compound	case	functional	In–Se nearest-neighbour bond length for charge 0 [Å]	off-center displacement of In (charge state 0) [Å]	In–Se nearest-neighbour bond length for charge -2 [Å]	off-center displacement of In (charge state -2) [Å]
orthorhombic Sb2Se3	In_Sb, Wyckoff 4c, CN = 5 (Se), d_avg = 2.84 Å	DD-RSH-CAM	2.60	0.43	2.93	0.46